DFT results

Ca2Ga3HfPt4 (P-4m2), Hf_Pt^{0} center (site 2 of 3), 30-atom supercell by r2SCAN+SOC -> density of states within about 0.4 eV of the Fermi level 0.526 states/eV per atom
ILa5Sn3 (P63/mcm) by r2SCAN+SOC -> density of states within about 0.4 eV of the Fermi level 0.792 states/eV per atom
As2W (C2/m), Au_W center, 1 out of 12 by r2SCAN-L -> density of states within about 0.4 eV of the Fermi level 0.427 states/eV per atom
V2TiMoS8 (Pmm2) by rMS-RPBEl -> density of states within about 0.4 eV of the Fermi level 0.390 states/eV per atom, spin polarisation near the Fermi level 22.42 %, largest spin moment on one atom 0.899 μB